gaseous MgCpPh⁺, doublet, cation of: (cyclopentadienyl)(phenyl)magnesium; ωB97X-D3(BJ); Hirshfeld charge on Mg: 0.54 e; Cp ligand charge (Hirshfeld): -0.10 e; HPA charge on the phenyl ligand: 0.56 e; Hirshfeld spin population on the Mg atom: 0.01; integrated spin density on the cyclopentadienyl moiety (Hirshfeld partitioning): 0.00; Hirshfeld spin density on the phenyl group: 0.99